DFT results

formula	system	theory	remark	log10(k_rev/s⁻¹) with zero-point energy correction at 125 °C	log10(k_rev/s⁻¹) with zero-point energy correction at 400 °C
intact Ga–O bond close to the SiO2/polar-face GaN interface	0.0 Å into the GaN from interface 1, the Ga face, (0001), of GaN against SiO2, total charge 0, reaction: Ga-O + H2 → Ga-H + H-O	HSE06 + transition-state theory with a kT/h prefactor	one path at one site in one model; an end point may not be fully relaxed; not checked against measurements	1.6	6.5